At the HISS level, substitutional C on the O site plus added H near the a-SiO₂/a-InGaZnO₄ heterointerface (interface model 2) (3.7 Å into the amorphous InGaZnO4 from interface 1) (remark: one site in one model; a metastable level in HSE06; includes a wider rearrangement of the stack; the same calculation in HSE06 missed its lab check) shows a transition level above valence band of amorphous InGaZnO4 (0/-1) of 2.39 eV.